Computed values

## Ag_3 cluster on α-cristobalite SiO₂(101) functionalized with F at 4.9 per nm², lowest form found, unreacted with the surface
PBEsol results
remark: the same calculation in r2SCAN+rVV10 missed its lab check
island binding energy per atom with respect to well-separated adatoms (> 0 if bound): 1.03 eV
energy cost of splitting off one atom as an isolated adatom: 1.10 eV
formation energy per metal atom (reference: bulk metal): 2.00 eV
binding energy per atom relative to free atoms (positive = bound): 1.09 eV

## Au_6 supported on non-terminated Si(100) with a p(2×2) buckled-dimer structure, lowest form found, unreacted with the surface
r2SCAN+rVV10 results
remark: this method missed its lab check; may include a change of the surface itself; a larger cell may hold a lower, longer shape; rests on an intact structure that is metastable against reacting with the surface
island binding energy per atom with respect to well-separated adatoms (> 0 if bound): 0.12 eV
energy cost of splitting off one atom as an isolated adatom: 0.33 eV

## Ag_4/O-TiN(111) (full O layer on the next N sites), lowest form found, unreacted with the surface
RPBE results
remark: the same calculation in r2SCAN+rVV10 missed its lab check; a cluster changed between flat and heaped in this method; an idealized termination
island binding energy per atom with respect to well-separated adatoms (> 0 if bound): 0.59 eV
energy cost of splitting off one atom as an isolated adatom: 0.34 eV
formation energy per metal atom (reference: bulk metal): 0.90 eV
binding energy per atom relative to free atoms (positive = bound): 1.12 eV
E_2 + E_2 − EN (adsorbed clusters, N the total number of atoms): 0.99 eV

## a 6-atom Ti cluster on bare α-Al2O3(0001), lowest form found, unreacted with the surface
rev-vdW-DF2 results
remark: the same calculation in r2SCAN+rVV10 missed its lab check
island binding energy per atom with respect to well-separated adatoms (> 0 if bound): 0.96 eV
energy cost of splitting off one atom as an isolated adatom: 1.51 eV
formation energy per metal atom (reference: bulk metal): 0.94 eV
binding energy per atom relative to free atoms (positive = bound): 4.45 eV
E_4 + E_2 − EN (adsorbed clusters, N the total number of atoms): 1.55 eV
E_3 + E_3 − EN (adsorbed clusters, N the total number of atoms): 1.50 eV